DFT (LDA) run on Ti₂Ag (space group I4/mmm, #139), -0.75% axial strain in the [001] direction finished: density of states within about 0.2 eV of the Fermi energy = 0.721 states/eV per atom, ⟨vF⟩ = 3.192 10⁵ m/s
DFT (r2SCAN) run on Sc₂Mn₂Ga₂C (space group C2/m, #12), under an applied pressure of 10 GPa finished: density of states within about 0.2 eV of the Fermi energy = 0.440 states/eV per atom
PBE0-1/3+SOC run on Ge₄H₁₁NO₂Te (space group Pmn2₁, #31) finished: computed minimum direct band gap = 5.123 eV
MACE-MPA-0 (machine-learned potential) run on Fe₂AsCl (space group R3m, #160) finished: G_VRH = 26.69 GPa, isotropic Young's modulus in the Voigt–Reuss–Hill (VRH) scheme = 69.19 GPa, elastic stiffness c11 = 71.78 GPa, elastic stiffness c12 = 32.59 GPa, elastic stiffness c13 = 39.96 GPa, elastic stiffness c33 = 188.2 GPa
r2SCAN+rVV10 run on HfPd₂Se₆ (space group C2/m, #12) finished: D_calc = 6.885 g cm⁻³, average nearest-neighbour interatomic distance = 2.529 Å, a = 12.21 Å, b = 3.709 Å, c-axis lattice parameter = 10.34 Å, lattice angle β of the conventional cell = 117.1 deg
DFT (PBEsol) run on RbInAs (space group C2/m, #12) finished: heat of formation = -0.40 eV/atom
r2SCAN+rVV10 run on ordered Sn₀.₂₅Ge₀.₇₅Se₀.₇₅Te₀.₂₅ (space group Pm, #6), under biaxial strain of +2.4% in the (001) plane finished: electron band mass = 0.27 m_e
DFT (LDA) run on ordered Sn₀.₅Ge₀.₅ (space group Amm2, #38), -1.5% [100] uniaxial strain, lateral dimensions fixed finished: density of states within about 0.2 eV of the Fermi energy = 0.372 states/eV per atom, uniaxial stress (+ tensile, − compressive) = -2.025 GPa